Simulation summary

Compound  Symmetry  System  Theory  Remark  Result
rhombohedral ZnHfO3  No. 148  -  DFT-r2SCAN  -  mean atomic volume 11.5 A^3/atom
orthorhombic NbCoB3  No. 63  (010) facet, non-spin-polarized  DFT-r2SCAN  -  WF 4.96 eV
tetragonal La2Ni4CuGe3  No. 115  (113) facet, non-spin-polarized  DFT-r2SCAN  -  surface energy σ 1.34 J/m^2
monoclinic Ag8Cd3ZrGe4Te12Se4  No. 8  -  DFT-HSE06  -  calculated VBM–CBM gap 0.00 eV
monoclinic Mg2HgTe3  No. 9  -  DFT-r2SCAN  -  ion-clamped dielectric constant (r²SCAN) 6.59
orthorhombic Lu3Co2Al3  No. 63  pair: Al Co  a learned potential  -  minimum MLIP antisite pair formation energy (cells relaxed with the MLIP, not with DFT) 0.54 eV; energy above the parent crystal of the most favorable other chemical ordering, from a machine-learning interatomic potential in cells optimized by it and not by DFT (smallest cells, or any if clearly below the parent) 13 meV atom⁻¹
tetragonal CdZnTe2  No. 115  -  r2SCAN+rVV10  -  crystallographic density Dx 5.76 g/cm^3; decomposition energy ΔEd (compound minus competing phases) 12 meV atom⁻¹; cohesive energy 2.52 eV/atom
Dy5Bi4Te  I4/m  -  r2SCAN+rVV10  4f moments left out  net magnetization 0.00 μ_B/atom